Computed values

HSE06 hybrid DFT predicts that interstitial H atom in the vicinity of the a-La$_2$O$_3$/a-SiO$_2$ interface (inside the amorphous La$_2$O$_3$ film, 3.0 Å off interface 2, +1 state bonded to 1 lanthanum and 1 oxygen, -1 state bonded to 3 lanthanum) (remark: one site in one model; the H stays a proton, with its electrons on the stack's own atoms; not converged with the cell's size; its depth differs with its charge; this method missed its lab check) has an effective correlation energy U for defect charge q = 0 of -3.22 eV.
r2SCAN-D4/SMD//B3LYP-D4 gives the aqueous cleavage of the Si-Si bond of SiF3-Si(SiH3)(GeH3)2 (a cluster model of SiGe) by HF2⁻ (3 further explicit waters, etchant at 1 mol/L, associative path) (remark: this method missed its lab check; a lower path may exist) a largest free energy barrier at 25 °C measured from the reactants or any preceding minimum of 29.3 kJ mol⁻¹ and a common logarithm of the transition-state theory (TST) rate per bond per second in 1 molar etchant at 25 °C of 7.7.
rev-vdW-DF2 predicts that the reaction SiH$_3$Cl* → SiH$_2$Cl* + H* on Si-terminated PtSi(011) (axes b < a < c) precovered with 6.3 Cl per nm² (slab cell with a surface area of 1.58 nm²) (remark: not checked against measurements; the surface itself rearranges) has a Δ$_r$E for separately adsorbed species of -0.03 eV.
r2SCAN meta-GGA predicts that an O atom (bonded to 4 Zn; 3.05 Å from the defect) at an O vacancy holding one H (charge +1; as H on metal; the missing O was bonded to 1 Ga and 3 Zn; nearest metals Zn at 1.9 Å, Ga at 2.0 Å, Zn at 2.0 Å, Zn at 2.4 Å and Zn at 3.1 Å) in amorphous oxide of Ga and Zn in the atomic ratio 1:5 (remark: not checked against measurements; a learned potential made the glass; without the cell's charged background, about 0.2 eV higher per unit of positive charge; with the core hole its sign may differ) has an O 1s BE shift (initial state only) vs. mean O BE of the defect-free film of 0.67 eV and an initial-state O 1s core-level shift (CLS) from the same atom's binding energy in the pristine structure of 0.13 eV.
PBEsol on HSE06 geometries predicts that the Ge–Ge complex ($\mathrm{Ge_{Al}}$–$\mathrm{Ge_{Al}}$) in wurtzite aluminum nitride (P6$_3$mc, #186) (charge -1, spin 1/2, about Cs symmetry, nucleus: Al with 4 N at 1.82 to 1.90 Å, 4.42 Å from the atom with the most spin, mean of 2 alike) (remark: this charge is never the stable one) has a quadrupole coupling constant C$_Q$(²⁷Al) of -3.89 MHz and a N↑ − N↓ in the atom's Voronoi cell of 0.002 electrons.
r2SCAN ΔSCF on r2SCAN+rVV10 geometries predicts that a C atom (bonded to O and 2 C; one of 2 alike) of intact adsorbed 2,2,6,6-tetramethyl-3,5-heptanedione (enol) on amorphous Al$_2$O$_3$ with 7.2 OH groups/nm² (at a coverage of 0.45/nm²) (remark: its lab check passed, but had no case like this; one small patch, and a learned potential made the glass; the surface is metastable, as it has a lower form; less sure, as electrons probably drifted into a level that the hole pulls down) has an E$_B$(C 1s) (adsorbate-free surface E$_{vac}$ = 0, calibrated to one experimental line) of 292.64 eV.
HSE06 hybrid DFT gives Zr on Hf's site next to a vacancy of O in monoclinic HfO2 (P21/c) (charge +1, spin 1/2, on the O site with 3 Hf at a mean 2.08 Å, about C1 symmetry, nucleus: Zr with 6 O at 2.03 to 2.24 Å, part of the defect and with the most spin) (remark: the isotropic part is numerically unsure by about 3 MHz; the isotropic part lacks core polarization) an A(⁹¹Zr) principal value (smallest in magnitude) of -68.2 MHz, a ⁹¹Zr hyperfine interaction tensor eigenvalue of second-largest magnitude of -76.3 MHz and a ⁹¹Zr principal hyperfine coupling constant of largest magnitude of -116 MHz.
r2SCAN meta-GGA gives an O atom (of a hydroxyl; neighbours Ga at 1.86 Å (which has 5 O), Ga at 1.94 Å (5 O); H at 0.997 Å; 1.0 Å from the defect) at interstitial H (charge +1; as a hydroxyl; nearest metals Ga at 2.3 Å, Ga at 2.3 Å, Ga at 2.5 Å, Ga at 3.3 Å and Ga at 3.3 Å) in amorphous Ga-Zn oxide (Ga:Zn = 5:1) (remark: not checked against measurements; a learned potential made the glass; without the cell's charged background, about 0.2 eV higher per unit of positive charge; with the core hole its sign may differ) an O 1s BE shift (initial state only) vs. mean O BE of the defect-free film of 0.54 eV and an initial-state O 1s core-level shift (CLS) from the same atom's binding energy in the pristine structure of 1.15 eV.